Calculated properties

[SCAN] CNZr2 (P4mm) (remark: doubtful: it includes the strain energy of another functional's geometry): formation energy from the elements = -1.56 eV atom⁻¹
[PBEsol] Cd3HgTe4 (R3m), +0.75% uniaxial strain along [1-100]: atomic volume = 34.3 Å³/atom
[HSE06] SrAgSn3 (I4mm): calculated band-gap energy = 0.00 eV
[r2SCAN] TaAu5 (C2/m): shortest center-to-vertex distance in the Au coordination polyhedron = 2.822 Å, longest Au bond length in the first coordination shell = 3.184 Å
[MACE-MPA-0 (machine-learned potential)] BaO6SrTa2 (P4/mmm): atomic volume = 13.7 Å³/atom
[HSE06] BrF2Rb (P63/mmc): atomic volume = 27.9 Å³/atom
[PBEsol] MgRhZn (Amm2): lowest optical-branch frequency at the BZ center (negative for an imaginary mode) = 78.14 cm⁻¹
[LDA] cubic elpasolite Cl6Cs2InK: atomic volume = 29.8 Å³/atom